We ran BLYP on As2BaOTi2 (P4/mmm, tetragonal) and found that its density of states within about 0.4 eV of the Fermi level is 0.598 states/eV per atom. When a gallium-for-silicon substitution (site 4 of 6) in IrPdSi2 (Pmm2, orthorhombic) (16.7% Ga) is calculated with r²SCAN, the density of states within about 0.4 eV of the Fermi level is 0.287 states/eV per atom. We ran LDA on a tantalum-for-niobium substitution in MoNbS4 (Cm, monoclinic) (16.7% Ta) (remark: doubtful) and found that its density of states within about 0.4 eV of the Fermi level is 0.436 states/eV per atom. When ordered PtS0.4Se1.6 (P-3m1, trigonal) is calculated with optB86b-vdW, the density of states within about 0.4 eV of the Fermi level is 0.243 states/eV per atom. We ran PBE+D3(BJ) on an iodine-for-selenium substitution (site 1 of 3) in MoNbSSe3 (P3m1, trigonal) (1 in 12) and found that its density of states within about 0.4 eV of the Fermi level is 0.353 states/eV per atom. We ran PBE on HfOS3Zr (Amm2, orthorhombic) and found that its density of states within about 0.4 eV of the Fermi level is 0.064 states/eV per atom. We ran PBEsol on AlAu(010) (P21/m, monoclinic) (3.5 Å film) (remark: doubtful) and found that its density of states within about 0.4 eV of the Fermi level is 0.418 states/eV per atom. When CGe3Si4 (Cm, monoclinic) is calculated with PBEsol, the density of states within about 0.4 eV of the Fermi level is 0.139 states/eV per atom and the energy of mixing from SiGe and SiC in the P63mc structure is 282.4 meV/atom. When a neutral platinum-on-tellurium antisite defect (site 2 of 3) in Pt2SnTe6 (P-3m1, trigonal) (36-atom cell) is calculated with PBE, the density of states within about 0.4 eV of the Fermi level is 0.410 states/eV per atom. We ran PBEsol on Si substituting for C (site 2 of 2) in TiMoCN (P3m1) (1 in 8) and found that its density of states within about 0.4 eV of the Fermi level is 0.494 states/eV per atom. When an aluminum-for-tin substitution in AuPtSn2 (P-3m1, trigonal) (1 in 18) is calculated with r²SCAN, the density of states within about 0.4 eV of the Fermi level is 0.388 states/eV per atom. When a neutral Zr vacancy in CuZr2Sb3 (P-4m2) (24-atom cell) is calculated with PBE, the density of states within about 0.4 eV of the Fermi level is 0.543 states/eV per atom.